{"compound": "Cd2ZnS3", "space_group": "Cmc21, No. 36", "method": "r²SCAN", "density [g/cm³]": 4.60, "E_compound − E_competing phases [meV atom⁻¹]": 4, "cohesive energy Ec [eV atom⁻¹]": 2.94}
{"compound": "TiWB2", "space_group": "Amm2, No. 38", "method": "r²SCAN", "volume per atom [Å³ per atom]": 10.2}
{"compound": "La2Zr2O7", "space_group": "Fd-3m", "method": "HSE", "calculated electronic band gap [eV]": 5.60}
{"compound": "chalcopyrite LiInTe2", "space_group": "I-42d, No. 122", "method": "r²SCAN+rVV10", "rigidity modulus [GPa]": 12, "Young's modulus [GPa]": 30}
{"compound": "Mg4HgS5", "space_group": "R3m, No. 160", "method": "r²SCAN", "mass fraction released as S in the first step [%]": 7.0}
{"compound": "Ba3Ti3O6(BO3)2", "space_group": "P-62m, No. 189", "method": "r²SCAN", "magnetic moment [μB/atom]": 0.00}
{"compound": "full-Heusler Ni2MnSn", "method": "r²SCAN", "incompressibility [GPa]": 153}
{"compound": "Ca3ScAu4", "space_group": "Im-3m, No. 229", "method": "r²SCAN", "density [g/cm³]": 8.98, "E_compound − E_competing phases [meV atom⁻¹]": 62, "cohesive energy Ec [eV atom⁻¹]": 3.78, "density of states at the Fermi level [per eV per atom]": 0.67}
{"compound": "LiNb6Cl19", "space_group": "Pmma", "method": "r²SCAN+rVV10", "ΔEf [eV atom⁻¹]": -1.70}
{"compound": "AgZn2InTe4", "space_group": "I-42m, No. 121", "system": "gap: HSE06, wavelength: 589, thickness: 500", "method": "r²SCAN+rVV10 with independent particles and HSE06's gap", "polarization anisotropy of the absorption onset [eV]": 0.11, "optical absorption coefficient α at 589 nm [per μm]": 4.83, "photovoltaic efficiency limit for an absorber thickness of 500 nm [%]": 29.0, "independent-particle electronic dielectric constant": 8.20}
{"compound": "Sr2NiRh", "space_group": "P21/m", "method": "r²SCAN", "density [g/cm³]": 5.27, "E_compound − E_competing phases [meV atom⁻¹]": 41, "cohesive energy Ec [eV atom⁻¹]": 3.57, "density of states at the Fermi level [per eV per atom]": 0.42}
{"compound": "rock salt MnO", "measured": "ordered moment = 4.79 μB (for Mn)", "method": "HSE", "maximum local moment m_max [μB]": 4.25, "saturation magnetization [T]": 0.00, "energy advantage of parallel spin alignment over the best alternative arrangement [meV per magnetic atom]": -89}